* reaction Ru(cymene)(chd)* → Ru(cyclo[C(CH(CH3)2)CHCHC(CH2)CHCH])(chd)* + H* on Ru(0001) precovered with 7.5 O per nm², 1.59 nm² cell, chd: 1,3-cyclohexadiene, cymene: p-cymene: rev-vdW-DF2 (remark: this method missed its lab check on clean surfaces' barriers; it binds differently on the clean surface) change in apparent activation energy relative to the clean surface, both measured from the gas phase 0.85 eV
* fluorinated wurtzite ZnO(10-10) (F coverage 11.9 nm⁻²), Cl atom (in Cl2HSi; bonded to Si; Cl-Si 2.07 Å) of reacted SiHCl3 (split into Cl2HSi (on O) and Cl (on Zn)), coverage 0.75 per nm²: PBEsol ΔSCF on r2SCAN+rVV10 geometries (remark: its lab check passed, but had no case like this; the surface is metastable, as it has a lower form; other products may be lower) Cl 2p3/2 core ionization energy (relative to the vacuum level of the surface with no adsorbate, calibrated using one experimental peak) 206.78 eV
* amorphous multicomponent oxide with In, Ga and Zn cations in a mole ratio of 5:1:6, In atom (bonded to 6 O; 3.95 Å from the defect) at an O vacancy holding one H (charge -1; as H on metal; the missing O was bonded to 4 In; nearest metals In at 1.5 Å, In at 2.1 Å, In at 2.2 Å, In at 2.5 Å and Zn at 3.7 Å): HSE06 on r2SCAN geometries (remark: such values missed their lab check, which had only other elements; a learned potential made the glass; it may ionize in a larger cell; metals trap two of the electrons, and in HSE06 such forms are almost never as stable as charge +1) indium-115 quadrupolar coupling C_Q 178 MHz
* amorphous multicomponent oxide with In, Ga and Zn cations in a mole ratio of 1:3:6, O atom (of a hydroxyl; neighbours Ga at 1.92 Å (which has 4 O), Zn at 2.05 Å (4 O), Zn at 2.16 Å (4 O); H at 1.005 Å; 1.01 Å from the defect) at an O vacancy holding two H (charge +2; as one H on metal and a hydroxyl; the missing O was bonded to 4 Zn; nearest metals Zn at 1.8 Å, Zn at 2.1 Å, Zn at 2.7 Å, Zn at 2.9 Å and Ga at 3.5 Å): r2SCAN ΔSCF (remark: a learned potential made the glass; without the cell's charged background, about 0.2 eV higher per unit of positive charge) O 1s XPS binding energy shift vs. the mean over O atoms in the defect-free film 2.02 eV
* aqueous acid attack by H3O⁺ on cluster-modeled SiO2 (Si(OH)3-OSi(OSiH3)3) with hydrolytic Si-O bond rupture, 3 further explicit waters, etchant at 1 mol/L, associative path: ωB97M-V/SMD//B3LYP-D4 (remark: this method missed its lab check; probably too high, as the hydronium must stay beside the bond) contribution of the gas-phase electronic energy to Δ‡G at T = 25 °C -11.2 kJ mol⁻¹, solvation contribution to the Gibbs free energy of activation (implicit solvent, 25 °C) 25.5 kJ mol⁻¹, zero-point vibrational energy (ZPVE) contribution to the Gibbs energy of activation at 25 °C 8.3 kJ mol⁻¹, thermal enthalpy term ΔH‡_therm of the Gibbs energy of activation at 25 °C -5.8 kJ mol⁻¹, entropic contribution (−TΔS‡) to the Gibbs free energy of activation at 25 °C 69.4 kJ mol⁻¹
* monoclinic HfO2 (P21/c), Mg on Hf's site next to S on O's site, charge +1, spin 1/2, on the O site with 3 Hf at a mean 2.08 Å, about C1 symmetry, nucleus: S with 1 O at 1.61 Å, 1 Mg at 2.43 Å and 2 Hf at 2.70 to 2.95 Å, part of the defect and with the most spin: PBEsol on HSE06 geometries (remark: this charge is never the stable one; the isotropic part lacks core polarization) ³³S Fermi contact hyperfine coupling 89.4 MHz, ³³S anisotropic hf interaction constant b (A_parallel = a_iso + 2b) 57.6 MHz
* hydroxylated α-cristobalite SiO2(101) (4.9 OH/nm², single silanols), etch step (*CH2)2(*O)SiF + HF(g) + NH3(g) → (*CH2)2SiF2 + *OH + NH3(g) (HF breaking the Si-O back bond, with NH3 as the proton's relay; CH2 in place of two of the site's O neighbours), 1.63 nm² cell: r2SCAN+rVV10 E_HOMO (slab, before reaction, vs. vacuum) -7.67 eV, E_LUMO (slab, before reaction, vs. vacuum) -1.38 eV, top of the slab's occupied states relative to vacuum at the end of the step, with any evolved gas removed -7.75 eV, vacuum-aligned lowest unoccupied level of the product slab, free of gaseous products -1.39 eV
* clean Au(111), ordered monolayer of the sulfonic acid C10H5F17O3S (R-SO3H → RSO3* + ½ H2, R = 1H,1H,2H,2H-perfluorodecyl), 3.43 molecules per nm², 1 per cell: rev-vdW-DF2 (remark: this kind of calculation missed its lab check; without the herringbone reconstruction) monolayer thickness (top atom of the uncoated surface to top atom of the molecules, excluding H) 14.8 Å
* interstitial O near the interface of SiO2 on Si(110), 4.8 Å into the amorphous SiO2 from interface 1, bonded to 2 Si at charge 0, bonded to 2 Si at charge -2: TASK (remark: one site in one model; the defect moves or rebonds away from this site; not converged with the cell's size; its depth differs with its charge; the same calculation in HSE06 missed its lab check) disproportionation energy U_eff for 2 D^q → D^(q+1) + D^(q−1), q = -1 -1.69 eV
* MgZnSe2 (P-4m2), Ta on Mg's site, an ordered alloy, in the growth that favours it most, with chemical potentials relative to the elements of -0.11 eV for Ta and -1.5 eV for Mg: r2SCAN+rVV10 with HSE06 band edges (remark: not checked against measurements) charge-state +2 formation energy (EF at the VB maximum) -0.78 eV, charge-state +1 formation energy (EF at the VB maximum) 0.52 eV, charge-state 0 formation energy (EF at the VB maximum) 3.30 eV, charge-state -1 formation energy (EF at the VB maximum) 6.22 eV, defect formation energy at mid-gap 1.99 eV
* wurtzite AlN, Ga_Al–Li_Al complex, charge 0, spin 1, about Cs symmetry, nucleus: N with 3 Al at 1.83 to 1.86 Å and 1 Li at 1.90 Å, 3.4 Å from the atom with the most spin, mean of 2 alike: r2SCAN on HSE06 geometries (remark: in a test radical the isotropic part was over 25% off the all-electron value) ¹⁴N isotropic hyperfine coupling constant 4.24 MHz, ¹⁴N anisotropic hyperfine constant b (A∥ = a + 2b) 2.52 MHz
* Si-H bond oxidation by H2SO5 in water (SiGe cluster model SiH(GeH3)2-H), 3 further explicit waters, etchant at 1 mol/L, its parts already together, one-step oxidation: r2SCAN-D4/SMD//B3LYP-D4 (remark: this method missed its lab check; the change with temperature is unreliable; B3LYP-D4 and ωB97M-V disagree, so the saddle may be misplaced) log10 of the Eyring rate constant per bond (s⁻¹) at 80 °C and 1 M preassociated etchant 1.1, log10 of the Eyring rate constant per bond (s⁻¹) at 130 °C and 1 M preassociated etchant 1.5